DFT results

G0W0 with spin-orbit coupling run on RbCl3 (I4/mcm) finished: calculated band gap = 5.08 eV
HSE run on KGeCl2F (P2_1/m) finished: calculated band gap = 5.15 eV
r²SCAN run on B19 WIr (Pmma) finished: calculated band gap = 0.00 eV
HSE run on CaBeC (P6_3/mmc) finished: calculated band gap = 0.06 eV
HSE run on PbSnS2 (Pmn2_1) finished: calculated band gap = 0.10 eV; vs measured: PbSnS2 (Pnma): optical gap = 1.05 eV
r²SCAN run on Na2As2SeS3 (P1) finished: calculated band gap = 1.53 eV
HSE run on Y2O2(O2) (P21/c) finished: calculated band gap = 5.77 eV
HSE run on Cs2AgAuI4 (Cm) finished: calculated band gap = 3.30 eV
r²SCAN run on Zr6FeSb2 (P-62m) finished: calculated band gap = 0.00 eV
DD-r2SCANH with spin-orbit coupling run on NH4In2I3 (P3m1) finished: calculated band gap = 2.72 eV
r²SCAN run on SiS4 (I-42d) finished: calculated band gap = 2.12 eV
r²SCAN run on tetragonal NaBH4 (P4_2/nmc) finished: calculated band gap = 6.84 eV
HSE run on Mg3TeO6 (R3) finished: calculated band gap = 5.18 eV
HSE run on Rb2KBi (P6_3/mmc) finished: calculated band gap = 0.41 eV
HSE run on gersdorffite (NiAsS) (P2_13) finished: calculated band gap = 0.00 eV
HSE run on BaPbHf2O6 (Imm2) finished: calculated band gap = 4.89 eV
DD-r2SCANH with spin-orbit coupling run on Hg3As4O12 (P-31m) finished: calculated band gap = 3.33 eV
DD-r2SCANH with spin-orbit coupling run on Na2Zn3As2Te (P6_3mc) finished: calculated band gap = 1.39 eV
r2SCAN+rVV10 run on RbKS (Pnma) finished: calculated band gap = 2.89 eV
HSE run on AgC4N3 (Ima2) finished: calculated band gap = 4.76 eV
HSE run on CuBe2BS4 (Pmn2_1) finished: calculated band gap = 3.69 eV
DD-r2SCANH with spin-orbit coupling run on CaZn(SeCN)4 (P1) finished: calculated band gap = 5.56 eV
r2SCAN+D4 run on GeIBr (Pmmn) finished: calculated band gap = 1.77 eV
rev-vdW-DF2 run on HfClF3 (P2_1/m) finished: calculated band gap = 3.79 eV